DFT results

According to r²SCAN, a neutral vanadium antisite on the Zr site in cubic ZrV₄W (F4̄3m) (24-atom simulation cell, with respect to the elemental phases) has a formation energy of 0.07 eV.
According to DFT-LDA, trigonal lithium hexafluorozirconate has a theoretical VBM–CBM gap of 6.77 eV.
According to WC, monoclinic titanium monosilicide (C2/c) has an electronic density of states near the Fermi level (within about 0.4 eV) of 0.471 states/eV per atom.
At the r²SCAN level, tetragonal MnPt₄Ni₅(110) (P4/m) (film thickness 8.4 Å) shows a ⟨d_NN⟩ of 2.544 Å, a z_max − z_min of the slab's atomic positions of 7.411 Å and a smallest interatomic separation of 2.494 Å.
At the MS1 level, orthorhombic MoWPt₂Pd₂ (Pmm2) shows an electronic density of states near the Fermi level (within about 0.4 eV) of 0.543 states/eV per atom.
According to HSE, a neutral vacant Pd site in monoclinic Ba₂Pd₆BSb (C2/m) (30-atom simulation cell, with respect to the elemental phases) (remark: doubtful: it includes the strain energy of another functional's geometry) has a formation energy of 1.19 eV.
At the HSEsol level, the (112̄0) facet of trigonal cesium hexafluoroplatinate(IV) (P3̄m1) (film thickness 9.3 Å) (remark: doubtful: it includes the strain energy of another functional's geometry) shows a surface energy per unit area of 0.29 J/m2.
According to PBEsol+SOC, PuTe (Fm-3m) has a net magnetic moment μ of 2.64 μB per atom.
In the lab, MgO (Fm-3m) shows a refractive index of 1.74 (at 589 nm). At the LAK level, MgO (Fm-3m) shows an energy at which optical absorption first reaches 10 per micrometre of 6.622 eV, an optical reflectance for 589 nm light of 6.306 %, an optical constant n at 589 nm of 1.671, an extinction coefficient k at 589 nm of 0.000, an optical constant n at 193 nm of 1.921 and an extinction coefficient k at 193 nm of 0.127.
At the MACE-MPA-0 (machine-learned potential) level, a neutral Ta vacancy (next to 12 Ta and 2 Zn) in Ta8Zn (I4/mmm) (27-atom cell, Zn-rich) shows a formation energy of 2.61 eV.
According to r²SCAN+D3(BJ), monoclinic HfSnPtS₆ (Cm) has a formation energy referenced to the C2/m phases of Sn₂PtS₆ and Hf₂PtS₆ of 14.63 meV per atom.
At the AM05 level, the (100) surface of SrLa4Te5 (I4/mmm) (6.8 Å film) shows a vacuum work function of 2.52 eV.